Calculated properties

LaAgOS [P4/nmm, No. 129], nitrogen replacing oxygen by r2SCAN with HSE06 band edges (remark: The perfect crystal gains by a distortion that a defect or a carrier set off in another calculation, so it is probably unstable at 0 K, and these numbers are for the undistorted form) → number of unpaired electrons (q = +2) 1, number of unpaired electrons (q = +1) 0.00, number of unpaired electrons (q = -1) 0.00
TaI2Cl3 [P-1, No. 2], molybdenum replacing tantalum by r2SCAN+rVV10 with HSE06 band edges → number of unpaired electrons (q = +1) 0.00, number of unpaired electrons (q = 0) 1, number of unpaired electrons (q = -1) 2